Computed values

With a mean-field microkinetic model on rev-vdW-DF2 (worse than guessing on published processes), we obtain for thermal atomic layer deposition of Ni on Ni(111) from Ni(CH₂CHCH₂)₂ and O₂, with Ni(CH₂CHCH₂)₂ dosed first (doses: 10 Pa for 2 s then 100 Pa for 10 s, with 5 s purges) (remark: this model missed its lab check; the growth of metal is probably false, as such processes give oxides; may miss an oxide, with no Hubbard U; the model has no sink for the precursor's carbon, so any that stays limits growth; saturation is unsure, as dense layers rebuild the surface; by-products leave only because the model's crowding weakens their binding; self-limited growth) a net Ni growth per cycle (200 °C) of 2.2 atoms/nm².
With a mean-field microkinetic model on rev-vdW-DF2 (worse than guessing on published processes), we obtain for thermal ALD of NiSi on Ni/Si-terminated NiSi(010) (axes b < a < c) from Ni(CH2CHCH2)Cp, then SiCl4, then H2 (doses: 10 Pa for 2 s then 100 Pa for 10 s then 100 Pa for 10 s, with 5 s purges) (remark: this model missed its lab check; growth from the precursor alone may be false; the precursor already loosens a ligand as it lands; the model has no sink for the precursor's carbon, so any that stays limits growth; saturation is unsure, as dense layers rebuild the surface; self-limited growth, off the film's composition, with solid C favoured) a net Ni growth per cycle (100 °C) of 2.0 atoms/nm², a net Si growth per cycle (100 °C) of 0.00 atoms/nm², a net Ni growth per cycle (300 °C) of 2.4 atoms/nm² and a net Si growth per cycle (300 °C) of 0.010 atoms/nm².